Compound & Symmetry & Case & Functional & Remark & Net moment [μB/atom] \\
\hline
Ti3CrN4 & R-3m & - & DFT-HSE06 & - & 0.24 \\
Mg$_{13}$Mn & #12 & - & DFT-r2SCAN & not the ground state & 0.25 \\
MnFeS$_2$ & #115 & freestanding sheet, 1L & HSEsol & - & 2.20 \\
(001)-oriented NiTi$_2$O$_5$ surface & #63 & t$_{film}$ = 14.8 Å & r2SCAN+rVV10 & - & 0.25 \\